Calculated properties

crystal, system, functional, remark, Si-Co bond length (min) [Å], largest bond length d(Si–Co) [Å], Si–Si bond length [Å], d(Si–O_ads) [Å]
"bare CoSi2(111), ending in a Si-Co-Si trilayer", "surface Si atom (bonded to 2 Co and Si, and to O of the adsorbate; 0.1 Å above the adsorbate-free surface's top heavy atom) beside reacted N2O (split into N2 (on Co) and O (on Si)), coverage 0.91 per nm²", r2SCAN+rVV10, other products may be lower, 2.21, 2.22, 2.50, 1.71